Computed values

Hf diffusing along the Ir(111)/TiN(111) CSL interface (Ti termination), coincidence-site match of 16:13 surface cells, θ = 13.9°, TiN strain 0.8%, 0.8%; RPBE (remark: the same calculation in r2SCAN missed its lab check; an idealized interface); energy of the substitutional Hf above the most stable state of Hf there 0.00 eV
volume diffusion of Hf in fcc Ir; RPBE (remark: the same calculation in r2SCAN missed its lab check); energy of the substitutional Hf above the most stable state of Hf there 0.00 eV; energy of the pair of substitutional Hf and a vacancy on Ir sites above the most stable state of Hf there 1.42 eV
Hf diffusion in fcc Cu along the Σ3 (111) symmetric tilt grain boundary with tilt axis [1-10]; DFT-PBEsol (remark: the same calculation in r2SCAN missed its lab check); energy of the substitutional Hf above the most stable state of Hf there 0.00 eV; energy of the pair of substitutional Hf and a vacancy on Cu sites above the most stable state of Hf there 1.01 eV